Computed values

* ordered In0.75Al0.25Bi [No. 215]: r2SCAN+rVV10 calculated density 6.91 g cm⁻³, formation energy with respect to competing phases 11 meV atom⁻¹, energy of cohesion 2.75 eV/atom, N(EF) 0.01 per eV per atom